Calculated properties

Mn3CoNi4 (P4/mmm), +3% biaxial strain in the (001) plane by TASK => density of states within about 0.2 eV of the Fermi energy 0.486 states/eV per atom, degree of spin polarisation around EF -46.22 %, largest atomic spin magnetic moment 3.731 μB
In-Mn-Rh compound InMn2Rh3 (P4/mmm) by MS1 => density of states within about 0.2 eV of the Fermi energy 0.670 states/eV per atom, degree of spin polarisation around EF 59.54 %, largest atomic spin magnetic moment 3.814 μB
Y-Sn compound YSn2 (Cmcm), biaxially strained by +2.4% in the (001) plane, cell otherwise fixed by PBEsol => density of states within about 0.2 eV of the Fermi energy 0.469 states/eV per atom, strain energy 12.34 meV per atom, average of the two in-plane principal stresses (tension taken as positive) 3.128 GPa
Hf-Au-Zn compound HfAu4Zn (C2/m) by r2SCAN => density of states within about 0.2 eV of the Fermi energy 0.296 states/eV per atom, G_VRH 41.11 GPa, polycrystalline Young's modulus (Hill) 112.9 GPa, ν_VRH 0.372, longitudinal wave velocity of the polycrystalline aggregate 3.518 km/s, aggregate shear-wave velocity VS 1.586 km/s
V-Cr-Mn compound V4CrMn (P4/mmm), biaxially strained by +2.4% in the (100) plane, cell otherwise fixed by HSE06 => density of states within about 0.2 eV of the Fermi energy 0.546 states/eV per atom
Ti6Ge2Si (P-62m) by r2SCAN => density of states within about 0.2 eV of the Fermi energy 0.522 states/eV per atom, G_VRH 83.46 GPa, polycrystalline Young's modulus (Hill) 209.4 GPa, elastic stiffness coefficient c11 265.8 GPa, elastic stiffness coefficient c12 86.24 GPa, elastic stiffness coefficient c13 100.5 GPa
Ge2Si2C (Imm2), -3.6% biaxial strain in the (100) plane by GFN1-xTB (tight binding) => density of states within about 0.2 eV of the Fermi energy 0.109 states/eV per atom, strain energy 25.73 meV per atom, average of the two in-plane principal stresses (tension taken as positive) -6.109 GPa
barium iron platinum oxide (Ba2FePtO6) (Fm-3m) by PBEsol+SOC => density of states within about 0.2 eV of the Fermi energy 0.506 states/eV per atom, largest atomic spin magnetic moment 3.621 μB, largest single-atom μ_orb (magnitude) 0.121 μB
Ti-Rh-Pt-Cu compound TiRhPtCu (Pmmm), P = 6 GPa by r2SCAN+D3(BJ)-ATM => density of states within about 0.2 eV of the Fermi energy 0.190 states/eV per atom, mean Fermi velocity ⟨vF⟩ 4.405 10⁵ m/s
Fe-Co compound FeCo7 (Cmmm) by PBEsol => density of states within about 0.2 eV of the Fermi energy 1.011 states/eV per atom, degree of spin polarisation around EF -68.36 %, largest atomic spin magnetic moment 2.528 μB, total-energy difference E − E_Fm-3m -0.28 meV per atom
LaRhPdSbAs (P4/nmm), ε_biax = -3% in the (001) plane by OFR2 (remark: doubtful) => density of states within about 0.2 eV of the Fermi energy 0.427 states/eV per atom
gamma′-TaCo3, shear strain of +1.5% between the [001] and [110] directions by rSCAN => density of states within about 0.2 eV of the Fermi energy 0.735 states/eV per atom, mean Fermi velocity ⟨vF⟩ 2.917 10⁵ m/s, strain energy 1.405 meV per atom, τ 2.813 GPa
strontium rhodium iridium germanide (SrRhIrGe2) (I-4m2) by r2SCAN => density of states within about 0.2 eV of the Fermi energy 0.245 states/eV per atom
Pu-Rh compound PuRh3 (Pm-3m), ε_biax = +2% in the (110) plane by rVV10 => density of states within about 0.2 eV of the Fermi energy 4.071 states/eV per atom, mean Fermi velocity ⟨vF⟩ 1.077 10⁵ m/s, strain energy 11.24 meV per atom, average of the two in-plane principal stresses (tension taken as positive) 5.523 GPa
niobium hafnium carbide (Nb2Hf2C3) (R3m), in the Cr2Hf2C3 lattice by r2SCAN => density of states within about 0.2 eV of the Fermi energy 0.402 states/eV per atom
Fe-Ir compound Fe5Ir (Cmmm), P = 7.5 GPa by LDA => density of states within about 0.2 eV of the Fermi energy 1.012 states/eV per atom, degree of spin polarisation around EF 18.03 %, largest atomic spin magnetic moment 2.381 μB
Y-Ag-Al compound YAgAl (C2/m) by PBEsol => density of states within about 0.2 eV of the Fermi energy 0.586 states/eV per atom, G_VRH 40.36 GPa, polycrystalline Young's modulus (Hill) 104.4 GPa, total-energy difference E − E_Imm2 23.11 meV per atom, ν_VRH 0.293, longitudinal wave velocity of the polycrystalline aggregate 4.826 km/s
Co2Pt7 (P-31m) by LDA => density of states within about 0.2 eV of the Fermi energy 1.126 states/eV per atom, degree of spin polarisation around EF -36.32 %, largest atomic spin magnetic moment 2.019 μB
Ti3Sn (Pm-3m) by WC => density of states within about 0.2 eV of the Fermi energy 1.492 states/eV per atom
Sc-Ti-Pd compound Sc3TiPd4 (I4/mmm) by LDA => density of states within about 0.2 eV of the Fermi energy 0.970 states/eV per atom
BiVCl6 (R-3), +2% uniaxial strain along [0001], other dimensions held by LDA => density of states within about 0.2 eV of the Fermi energy 0.747 states/eV per atom, degree of spin polarisation around EF 100 %, largest atomic spin magnetic moment 1.750 μB, strain energy 2.011 meV per atom, uniaxial stress (+ tensile, − compressive) 1.336 GPa
La-Pt-Pd-In compound LaPtPdIn2 (P4/nmm), shear strain of +2.25% between the [110] and [001] directions by PBEsol (remark: doubtful) => density of states within about 0.2 eV of the Fermi energy 0.683 states/eV per atom, τ 0.650 GPa
Sc-Fe-Al compound Sc4FeAl3 (P4/mmm) by LDA => density of states within about 0.2 eV of the Fermi energy 0.400 states/eV per atom
copper tin oxide (Cu2SnO4) (C2/m) by PBEsol => density of states within about 0.2 eV of the Fermi energy 0.404 states/eV per atom, degree of spin polarisation around EF -97.42 %, largest atomic spin magnetic moment 0.579 μB
Sc4AsS4 (C2/m) by PBEsol => density of states within about 0.2 eV of the Fermi energy 0.247 states/eV per atom
A7 P, +1% uniaxial deformation along [1-100], cell otherwise fixed by PBEsol+D3(BJ) => density of states within about 0.2 eV of the Fermi energy 0.174 states/eV per atom, mean Fermi velocity ⟨vF⟩ 6.349 10⁵ m/s
Ta-Cu compound TaCu (P4/mmm) by AM05 => density of states within about 0.2 eV of the Fermi energy 0.852 states/eV per atom
Cd2SeTe (P4/nmm) by vdW-DF-cx => density of states within about 0.2 eV of the Fermi energy 0.338 states/eV per atom
Ti4InSiN2 (P-6m2) by optB88-vdW => density of states within about 0.2 eV of the Fermi energy 0.552 states/eV per atom
Cr3CP (Cmcm) by r2SCAN => density of states within about 0.2 eV of the Fermi energy 0.784 states/eV per atom, degree of spin polarisation around EF 17.96 %, largest atomic spin magnetic moment 1.290 μB
TaZn7 (Fm-3m) by HSE06 => density of states within about 0.2 eV of the Fermi energy 0.182 states/eV per atom
Ti-Ni-Al compound TiNiAl6 (C2/m), P = 5 GPa by r2SCAN => density of states within about 0.2 eV of the Fermi energy 0.368 states/eV per atom